Formula	Case	Method	Remark	Isotropic hyperfine constant a(²⁹Si) [MHz]	b(²⁹Si) (A∥ = a + 2b) [MHz]
diamond cubic Si	complex formed by In at a substitutional site and Sn at a substitutional site, charge 0, spin 1/2, about C3v symmetry, nucleus: Si with 4 Si at 2.34 to 2.36 Å, 6.14 Å from the atom with the most spin, mean of 3 alike	HSE06	the isotropic part lacks core polarization	-8.15	-3.80